Crystal & Space group & Case & Functional & Result \\
\hline
ZrSiGe2O8 & Immm & at 5 GPa & r²SCAN & lowest Γ-point phonon frequency excluding acoustic modes (imaginary reported as negative) -159.8 cm⁻¹ \\
KSc2NbO6 & R3 & on the lattice of KLu2NbO6 & GGA-PBEsol & lowest Γ-point phonon frequency excluding acoustic modes (imaginary reported as negative) 87.44 cm⁻¹; average high-frequency dielectric constant 4.500; isotropically averaged refractive index n(λ → ∞) 2.121; signed birefringence (n$_ε$ − n$_ω$) -0.085 \\